Calculated properties

r2SCAN with spin–orbit coupling + Boltzmann transport with a constant mean free path gives RbAu5 (space group P6/mmm) (r2SCAN structure) (remark: not checked against measurements) a transverse orbital magnetoresistance Δρ/ρ (averaged over three axes, with field times mean free path at 100 T nm) of 2.1 %, a transverse orbital magnetoresistance Δρ/ρ (averaged over three axes, with field times mean free path at 1000 T nm) of 49 %, a longitudinal orbital magnetoresistance Δρ/ρ (averaged over three axes, with field times mean free path at 100 T nm) of 0.97 % and a longitudinal orbital magnetoresistance Δρ/ρ (averaged over three axes, with field times mean free path at 1000 T nm) of 19 %.

HSE06 + Boltzmann transport with a constant mean free path predicts that Al3Pd2Ca (space group P6/mmm, #191) (r2SCAN structure) (remark: not checked against measurements) has a transverse orbital magnetoresistance Δρ/ρ (averaged over three axes, with field times mean free path at 100 T nm) of 8.3 %, a transverse orbital magnetoresistance Δρ/ρ (averaged over three axes, with field times mean free path at 1000 T nm) of 130 %, a longitudinal orbital magnetoresistance Δρ/ρ (averaged over three axes, with field times mean free path at 100 T nm) of 3.4 % and a longitudinal orbital magnetoresistance Δρ/ρ (averaged over three axes, with field times mean free path at 1000 T nm) of 37 %.

HSE06 + Boltzmann transport with a constant mean free path predicts that Lu7Te (space group Cmcm, #63) (r2SCAN structure, axes a < b < c) (remark: not checked against measurements; a lower, magnetic state may exist) has a transverse orbital magnetoresistance Δρ/ρ (averaged over three axes, with field times mean free path at 100 T nm) of 2.0 %, a transverse orbital magnetoresistance Δρ/ρ (averaged over three axes, with field times mean free path at 1000 T nm) of 68 %, a longitudinal orbital magnetoresistance Δρ/ρ (averaged over three axes, with field times mean free path at 100 T nm) of 0.54 % and a longitudinal orbital magnetoresistance Δρ/ρ (averaged over three axes, with field times mean free path at 1000 T nm) of 8.7 %.

PBEsol + Boltzmann transport with a constant mean free path gives Nb5N6 (space group P63/mcm, #193) (r2SCAN structure) (remark: not checked against measurements) a transverse orbital magnetoresistance Δρ/ρ (averaged over three axes, with field times mean free path at 100 T nm) of 2.3 %, a transverse orbital magnetoresistance Δρ/ρ (averaged over three axes, with field times mean free path at 1000 T nm) of 42 %, a longitudinal orbital magnetoresistance Δρ/ρ (averaged over three axes, with field times mean free path at 100 T nm) of 0.92 % and a longitudinal orbital magnetoresistance Δρ/ρ (averaged over three axes, with field times mean free path at 1000 T nm) of 16 %.